Computed values

r²SCAN predicts that NiFe2H in I4/mmm has a formation energy of 0.0 eV per atom.
HSE06 predicts that Ba3Ir2O9 in P-6m2 (remark: the magnetic order is undecided) has a largest atomic moment of 1.06 μB, a magnetisation of 0.00 T and a lead of parallel spins over the best other order of -35 meV per magnetic atom.
r²SCAN gives LaSb3Te7Se2 in R3m a bulk modulus of 21 GPa.
HSE06 gives SnCs5As2P in Pnma a calculated band gap of 1.4 eV.
r2SCAN+rVV10 gives Mg2SrAs2 in P-3m1 a formation energy of -1.2 eV per atom.
r²SCAN gives a (100)-oriented surface of TiHgCu2Te4 in P-42m a surface energy of 0.3 J/m².
a thermal average over PBEsol's bands (fitted to HSE06's) predicts that BSe in P-3m1 (carriers: electrons) has an electrons' conductivity mass on HSE06's bands of 0.362 mₑ.
r²SCAN gives Hg9Rh4Sm11 in Cmmm a formation energy of -0.7 eV per atom.
r2SCAN+U gives Magnéli phase tetravanadium heptoxide a bulk modulus of 211 GPa.
HSE06+D3 gives ReW5TaS22 in P1 a magnetic moment of 0.0 μB per atom.
HSE06 predicts that GaPtTiLi in F-43m has a calculated least direct gap of 2.21 eV, a calculated band gap with spin-orbit coupling of 1.77 eV, a density of 9.44 g/cm³ and an energy above competing phases of -148 meV/atom.
HSE06 predicts that WRh2O6 in P-31m (temperature: 300) has a lattice thermal conductivity in its best direction at 300 K by the Boltzmann equation in HSE06 of 34.91 W/(m K), a mean lattice thermal conductivity with one isotope of each element at 300 K by the Boltzmann equation in HSE06 of 33.03 W/(m K), a share of the heat-carrying phonons' scattering that is by four-phonon collisions at 300 K by the Boltzmann equation in HSE06 of 2.0 %, a free path beyond which half of the heat is carried at 300 K by the Boltzmann equation in HSE06 of 84.7 nm, a lattice thermal conductivity along a at 300 K by the Boltzmann equation in HSE06 of 34.91 W/(m K) and a lattice thermal conductivity along b at 300 K by the Boltzmann equation in HSE06 of 34.91 W/(m K).